| formula | space group | functional | remark | result |
|---|---|---|---|---|
| Ta4SnAs5 | Cm, monoclinic | r2SCAN+rVV10 | - | magnetic moment 0.0 μB/atom |
| Li3Nd3Sb4 | I-43d, cubic | r2SCAN+rVV10 | - | density ρ 6.50 g/cm^3; energy relative to the most stable decomposition products 220 meV atom⁻¹ |
| Cs9MgAs8Cl7 (103) | P-42m, tetragonal | r2SCAN+rVV10 | perhaps lowered by a distortion | surface energy σ 0.2 J/m^2 |
| AgCuAl2S4 (010) | Pc, monoclinic | DFT (r2SCAN) | - | surface energy σ 0.6 J/m^2 |
| LiMgGeOsO6 | Pnn2, orthorhombic | DFT (r2SCAN) | - | magnetic moment 0.0 μB/atom |
| SrMnN2 | P4/nmm, tetragonal | DFT (r2SCAN) | - | enthalpy of formation -0.8 eV/atom |
| CrHfTiO7 | R-3m, rhombohedral | r2SCAN+rVV10 | - | magnetic moment 0.0 μB/atom |
| Sr2AlIrS5 | P2_1/c, monoclinic | DFT (r2SCAN) | - | enthalpy of formation -1.5 eV/atom |
| La2ZnZrO6 | P2_1/c, monoclinic | r2SCAN+rVV10 | - | density ρ 6.62 g/cm^3; atomisation energy per atom 6.69 eV/atom |
| ZrTa2O6 | P2_1/c, monoclinic | hybrid DFT (HSE06) | - | enthalpy of formation -3.0 eV/atom |
| CuCrO4 | Cmcm | DFT (r2SCAN) | - | enthalpy of formation -1.4 eV/atom |
| Cr4Pd (103) | I4/mmm, tetragonal | r2SCAN+rVV10 | - | surface energy σ 2.4 J/m^2 |
| Nb4Fe4CoSb4 | P-43m | r2SCAN+rVV10 | - | density ρ 8.88 g/cm^3; energy relative to the most stable decomposition products 148 meV atom⁻¹; atomisation energy per atom 4.97 eV/atom; density of states at the Fermi level 0.28 per eV per atom |
| Co2O(AsO4) | C2/c, monoclinic | r2SCAN+U | - | rigidity modulus 64 GPa; Young's modulus E 164 GPa |
| LaBi2ScO6 | P2_1, monoclinic | r2SCAN+rVV10 | - | average volume per atom 15 Å^3/atom |
| ordered NiSe0.5S0.5 | P-6m2, hexagonal | r2SCAN+rVV10 | - | enthalpy of formation -0.4 eV/atom |
| PtO(SeO4) | I-4, tetragonal | r2SCAN+rVV10 | - | enthalpy of formation -0.5 eV/atom |
| Bi2OS2 (001) | P4/nmm, tetragonal | r2SCAN+rVV10 | - | surface energy σ 0.3 J/m^2 |
| Bi2Pa2NpHfO12 | Cm, monoclinic | hybrid DFT (HSE06) | - | calculated VBM–CBM gap 3.4 eV |
| Nb4Mn2FeBe6 | R-3m, rhombohedral | DFT (r2SCAN) | - | average volume per atom 12 Å^3/atom |
| PtAlCrSe4 | P3m1 | r2SCAN+rVV10 | - | enthalpy of formation -0.7 eV/atom |
| TiGeF6 | P213 | DFT (r2SCAN) | - | average volume per atom 16 Å^3/atom |
| Mg2Si3Te6S2 | Fmm2, orthorhombic | hybrid DFT (HSE06) | - | calculated VBM–CBM gap 1.8 eV |
| SrZnAl2S5 | P21 | DFT (r2SCAN) | - | calculated VBM–CBM gap 2.8 eV |